Computed values

## bond scission in adsorbed SiF3I yielding SiF2I* + F* on the Si/Ti-terminated (131) plane of the C54 polymorph of TiSi2 (Miller indices for a < b < c)
harmonic transition-state theory on optB88-vdW//rev-vdW-DF2 results
remark: the same calculation in rev-vdW-DF2 missed its lab check on barriers; DFT didn't follow the whole path
log10 of the forward rate constant in s⁻¹ (200 °C): 7.7
log10 of the forward rate constant in s⁻¹ (300 °C): 8.5
log10 of the forward rate constant in s⁻¹ (400 °C): 9.0
log10 of the backward rate constant in s⁻¹ (300 °C, per site at unit coverages): -8.3
log10 of the reaction probability per collision from the gas (300 °C): -0.2

## a-In–Ga–Zn–O with cation ratio In:Ga:Zn = 5:1:3, In atom (bonded to 5 O; 3.04 Å from the defect) at an O vacancy holding two H (charge +2; as one H on metal and a hydroxyl; the missing O was bonded to 3 In and 1 Zn; nearest metals In at 2.1 Å, In at 2.1 Å, In at 2.6 Å, Zn at 2.7 Å and In at 3.6 Å)
LAK on r2SCAN geometries results
remark: such values missed their lab check, which had only other elements; a learned potential made the glass; includes a lasting rearrangement of the glass
quadrupole coupling C_Q of ¹¹⁵In: -278 MHz

## Mn-doped Σ13 (510)[001] symmetric tilt grain boundary in fcc Cu, one solute per 0.98 nm² of boundary area
RPBE results
remark: only its sign in r2SCAN was checked against measurements
Rice-Wang change in the work of separation per solute atom (negative if embrittling) (solute left where the cleavage finds it): 0.46 eV

## InGaZnO4 quenched into the amorphous state at 270 K ps⁻¹, In atom (bonded to 5 O; to 6 O without the defect; 3.32 Å from the defect) at interstitial H (charge -1; as H on metal; nearest metals Zn at 1.6 Å, In at 1.8 Å, Zn at 3.0 Å, Ga at 3.2 Å and In at 3.3 Å)
r2SCAN meta-GGA results
remark: not checked against measurements; a learned potential made the glass; usually not the lowest form at this charge; includes a lasting rearrangement of the glass; without the cell's charged background, about 0.2 eV higher per unit of positive charge; with the core hole its sign may differ
initial-state In 1s binding-energy shift (relative to its element's mean in the defect-free film): -0.47 eV
initial-state In 1s binding-energy shift (relative to the same atom without the defect): -0.24 eV

## O (interstitial) at the CSL interface between WSi2(110) (tetragonal) and TaN(0001) (WC prototype, Ta-terminated), A = 0.71 nm² per solute, coincidence lattice of 4:9 surface meshes, azimuthal rotation 0.2°, TaN strained by 3.1% and 2.3%
r2SCAN meta-GGA results
remark: not checked against measurements; an idealized interface, with no sites tried inside the TaN
segregation energy from an interstitial site in bulk WSi2 (negative if bound) (most stable site): -4.51 eV

## gaseous SiMe2(OMe)2, name: dimethoxydimethylsilane
r2SCAN-D4//ωB97X-D3(BJ) results
remark: not checked against measurements
vertical ionization energy: 9.31 eV
adiabatic ionization energy: 8.91 eV

## amorphous In-Ga-Zn oxide (In:Ga:Zn = 1:1:4), O atom (neighbours Ga at 1.79 Å (which has 4 O), Zn at 1.93 Å (4 O), Zn at 1.94 Å (4 O); 3.59 Å from the defect) at an O vacancy (charge +2; the missing O was bonded to 1 In, 1 Ga and 2 Zn; nearest metals Ga at 2.0 Å, Zn at 2.1 Å, Zn at 2.6 Å, In at 2.7 Å and Zn at 3.2 Å)
LAK with a full core hole on r2SCAN geometries results
remark: such values missed their lab check; a learned potential made the glass; includes a lasting rearrangement of the glass
shift of the onset of the O K-edge absorption (relative to the same atom without the defect): -1.04 eV
shift of the centroid of the O K-edge absorption (relative to the same atom without the defect): 0.18 eV

## V_O + 2 F near the a-Al2O3/a-InGaZnO4 interface, 6.4 Å deep in a-InGaZnO4, measured from interface 1
HSE06 hybrid DFT results
remark: one site in one model; the defect moves or rebonds away from this site; a lower structure may be missing; not checked against measurements
binding energy (positive if bound) relative to 2 separate atoms of interstitial F 6.3 Å into the amorphous InGaZnO4 (Fermi level at the VBM of amorphous InGaZnO4): -4.60 eV
binding energy (positive if bound) relative to 2 separate atoms of interstitial F 6.3 Å into the amorphous InGaZnO4 (Fermi level at mid-gap of amorphous InGaZnO4): 0.64 eV

## monoclinic P21/c ZrO2 with 18.8% cation-site Dy doping and 4.69% of O sites vacant for charge compensation, fully relaxed Zr26Dy6O61 supercell, one special quasi-random structure
HSE06 hybrid DFT results
remark: not checked against measurements
shortest edge of the pseudocubic cell: 5.220 Å
middle edge of the pseudocubic cell: 5.233 Å
longest edge of the pseudocubic cell: 5.359 Å

## polar orthorhombic (Pca21) Hf0.5Zr0.5O2 with Fe on 6.25% of the cation sites and compensating vacancies on 1.56% of the O sites, stress-free, one quasi-random Hf15Zr15Fe2O63 cell, single domain, axis 1 the long one and 3 along the polarization as counted from fluorite
r2SCAN meta-GGA results
remark: not checked against measurements
piezoelectric constant e33: -1.56 C/m²
piezoelectric constant e31: -2.35 C/m²
piezoelectric constant e32: -1.88 C/m²
piezoelectric constant e15: -0.34 C/m²
piezoelectric constant e24: 0.65 C/m²

## gaseous Ti(O)H, name: hydridooxotitanium
binary-encounter-Bethe (BEB) theory on Hartree-Fock orbitals with an ωB97M-V threshold results
remark: not checked against measurements; its ionization threshold is unsure; Hartree-Fock's electronic state may differ from DFT's
electron-impact ionization rate coefficient (Maxwellian electrons, kT = 2 eV): 5.6e-16 m³/s
electron-impact ionization rate coefficient (Maxwellian electrons, kT = 3 eV): 3.2e-15 m³/s
electron-impact ionization rate coefficient (Maxwellian electrons, kT = 5 eV): 1.5e-14 m³/s
electron-impact ionization rate coefficient (Maxwellian electrons, kT = 10 eV): 6e-14 m³/s

## rock-salt AlN doped with 8.33 at.% B (cation basis), fully relaxed Al44B4N48 supercell, one special quasi-random structure
HSE06 on r2SCAN+rVV10 geometries results
remark: not checked against measurements
highest filled level relative to the wurtzite phase's (aligned at the anions): 0.83 eV
lowest empty level relative to the wurtzite phase's (aligned at the anions): -0.16 eV

## gas-phase dissociative electron attachment e⁻ + InH2Me → InHMe + H⁻
r2SCAN-D4//ωB97X-D3(BJ) results
remark: not checked against measurements
thermochemical threshold energy at 0 K: 2.23 eV

## isolated system of one neutral tantalum atom and one neutral osmium atom, lowest-energy state found, classical scattering from the repulsive branch, as a function of c.m. collision energy
scalar-relativistic PBE0 results
remark: not checked against measurements
momentum-transfer cross section (at 100 eV): 4.96 Å²
momentum-transfer cross section (at 300 eV): 3.46 Å²
momentum-transfer cross section (at 1000 eV): 2.13 Å²
momentum-transfer cross section (at 3000 eV): 1.27 Å²

## 4H polytype of SiC (P6₃mc) with arsenic substituted for 2.78% of its carbon atoms (1.3×10²¹ dopants per cm³), uncharged dopants in a regular array, each on a hexagonal site next to 4 silicon atoms, r2SCAN lattice as before doping, 3m symmetry at the dopant, SOC ignored
r2SCAN meta-GGA results
remark: the same calculation in HSE06 missed its lab check; another form is close in energy, and other methods may prefer it
optical effective mass (undoped host with as many electrons in rigid bands): 0.443 m_e
unscreened plasma energy (undoped host with as many electrons in rigid bands): 2.04 eV

## zinc-blende InP (F-43m), Si on In's site next to a vacancy of In, charge -2, Cs symmetry, local vibrational mode: the highest of 6 found about its light atoms, mainly a stretch of P-Si
RPBE at r2SCAN's lattice results
remark: further local modes may be missing
harmonic wavenumber (64-site cell, one k-point): 444 cm-1

## a-InGaO (In:Ga = 3:1), In atom (bonded to 6 O; 3.69 Å from the defect) at interstitial H (charge +1; as a hydroxyl; nearest metals In at 2.7 Å, In at 2.8 Å, In at 2.8 Å, Ga at 3.0 Å and In at 3.2 Å)
r2SCAN meta-GGA results
remark: not checked against measurements; a learned potential made the glass; includes a lasting rearrangement of the glass; without the cell's charged background, about 0.2 eV higher per unit of positive charge; with the core hole its sign may differ
initial-state In 1s binding-energy shift (relative to its element's mean in the defect-free film): -0.27 eV
initial-state In 1s binding-energy shift (relative to the same atom without the defect): 0.03 eV

## gaseous AlCl2(NC4H8), name: dichloro(pyrrolidino)aluminium
ωB97M-V//ωB97X-D3(BJ) results
remark: not checked against measurements
adiabatic ionization energy: 8.08 eV
adiabatic electron affinity: 0.60 eV
anion vertical detachment energy: 1.72 eV

## amorphous In2O3, O atom (bonded to 4 In; 3.64 Å from the defect) at an O vacancy (charge +2; the missing O was bonded to 3 In; nearest metals In at 2.4 Å, In at 2.6 Å, In at 2.8 Å, In at 3.8 Å and In at 3.9 Å)
LAK on r2SCAN geometries results
remark: such values missed their lab check; a learned potential made the glass
quadrupole coupling C_Q of ¹⁷O: -2.56 MHz

## water-induced Si–Ge bond scission in aqueous SiH(GeH3)(OH)-GeH3 (a molecular model of SiGe), direct pathway with no adduct intermediate, in pure water, 3 extra water molecules treated explicitly
PBE0-D3(BJ)/SMD//B3LYP-D4 results
remark: this method missed its lab check; ωB97M-V's barriers for Ge and SiGe are far above those from measured etch rates
Gibbs energy barrier at 25 °C (largest rise from the reactants or any minimum reached first): 81.9 kJ/mol
log10 of the Eyring rate per bond in s⁻¹ (25 °C, in pure water): -1.5

## Si(111) with a monolayer of H (one on each outermost Si atom), etch step (*Si)SiH2Cl → *SiCl + SiH2(g) (SiH2 leaving), 1.15 nm² slab model
rev-vdW-DF2//r2SCAN+rVV10 results
remark: r2SCAN+rVV10 missed its lab check on desorption
reaction energy (to the separated products): 2.71 eV

## orthorhombic Al2Ti (Cmmm), hop of a host Al atom into an adjacent Al vacancy, 2.71 Å hop between equivalent Al 4j sites, jump vector (0.5, -0.15, 0) in fractional coordinates, a < b
LAK + a wind-force scattering model results
remark: the same calculation in r2SCAN missed its lab check; the scattering model may not suit this case; its sign is often wrong in transition metals
electron-wind coefficient K, the wind's effective charge times the resistivity (negative if pushed along the electron flow) (current along the jump): 29 μΩ cm

## hexagonal wurtzite AlN containing indium on 25% of cation sites, arranged as whole columns along [0001], unstrained single-domain Al36In12N48 supercell
DFT-LDA results
remark: the same calculation in r2SCAN+rVV10 missed its lab check
piezoelectric constant d33: 5.9 pm/V
piezoelectric constant d31: -2.7 pm/V
piezoelectric constant d15: -4.3 pm/V
piezoelectric constant d33,f of a clamped film (along c): 4.22 pm/V

## adsorbed Al atom on Al/Zr-terminated ZrAl(111) (CrB structure), unreconstructed, termination with the lowest surface energy
RPBE results
remark: the same calculation in r2SCAN missed its lab check on pure metals' adatoms; uses lower magnetic states in which it wasn't relaxed
migration barrier (along [10-1]): 0.86 eV
activation energy of diffusion, formation plus migration (along [10-1], stoichiometric crystal at 300 °C): 1.41 eV
migration barrier (across [10-1]): 1.06 eV
activation energy of diffusion, formation plus migration (across [10-1], stoichiometric crystal at 300 °C): 1.61 eV

## hydroxyl-covered monoclinic ZrO2(-111) with a bridging OH density of 4.5 × 10¹⁴ cm⁻², Cl atom (in ClMoO2; bonded to Mo) of the adsorbed product of the step O-H* + MoO2Cl2 → O-MoO2Cl* + HCl, surface coverage 0.75 nm⁻²
r2SCAN ΔSCF on r2SCAN+rVV10 geometries results
remark: not checked against measurements; the product may have lower forms
core-level Cl 2p3/2 binding-energy shift (relative to Cl bonded to Mo in gaseous MoO2Cl2): -2.65 eV
initial-state part of the Cl 2p3/2 shift (relative to Cl bonded to Mo in gaseous MoO2Cl2): -1.37 eV
final-state (screening) part of the Cl 2p3/2 shift (relative to Cl bonded to Mo in gaseous MoO2Cl2): -1.28 eV

## dissociative ionization of gaseous SnCl4(PH3) to SnCl4⁺ + PH3 + 2e⁻ by electron impact
PBE0-D3(BJ)//ωB97X-D3(BJ) results
remark: not checked against measurements
thermochemical threshold energy at 0 K: 11.23 eV

## the gas-phase reaction W(OEt)5 → W(OEt)4 + OEt
a collision-limit estimate on ωB97M(2)//PBE0-D3(BJ) results
remark: not checked against measurements
log10 of an upper bound on the high-pressure rate constant in s⁻¹ (200 °C): -15.0
log10 of an upper bound on the high-pressure rate constant in s⁻¹ (300 °C): -8.9
log10 of an upper bound on the high-pressure rate constant in s⁻¹ (400 °C): -4.6

## WBr5* + H* → WBr4* + HBr* on Si-terminated tetragonal WSi2(112)
rev-vdW-DF2 results
W-Br distance in the transition state (breaking bond): 4.39 Å
Br-H distance in the transition state (forming bond): 1.65 Å
magnitude of the transition state's imaginary frequency (rigid slab): 424 cm-1
net Bader charge on the adsorbate in the transition state: -1.08 e
zero-point correction to the forward barrier: -0.12 eV

## polar orthorhombic (Pca21) HfO2 with Ba on 6.25% of the cation sites and compensating vacancies on 3.12% of the O sites, (001) film at 0% biaxial strain, one quasi-random Hf30Ba2O62 cell, single domain, axis 1 the long one and 3 along the polarization as counted from fluorite
DFT-LDA results
remark: not checked against measurements
elastic constant C11: 380 GPa
elastic constant C22: 340 GPa
elastic constant C33: 347 GPa
elastic constant C23: 114 GPa
elastic constant C13: 119 GPa
elastic constant C12: 144 GPa

## Rh, Cr–vacancy pair, in the lowest-energy configuration along its migration path
RPBE results
remark: the same calculation in PBEsol missed its lab check
lowest principal value of the elastic dipole (positive if it expands the crystal): -9.4 eV
middle principal value of the elastic dipole (positive if it expands the crystal): -9.1 eV
highest principal value of the elastic dipole (positive if it expands the crystal): -8.9 eV

## β-Ga2O3 (space group C2/m) doped with 1.6×10²¹ cm⁻³ Ta (4.17% substitution on the Ga sublattice), neutral impurity under periodic boundary conditions, site surrounded by 6 O, cell held at the undoped r2SCAN lattice, without spin-orbit coupling
r2SCAN meta-GGA results
remark: not checked against measurements
magnetic moment per dopant: 1.02 μB
magnetic moment on Ta: 0.72 μB
magnetic moment on Ta's neighbors: 0.00 μB

## beta-Si3N4, interstitial Pt, charge 0, atom: Pt with 9 N at 2.37 to 2.92 Å and 5 Si at 2.67 to 3.06 Å, part of the defect
r2SCAN meta-GGA results
Bader charge of Pt (ground state): -0.19 e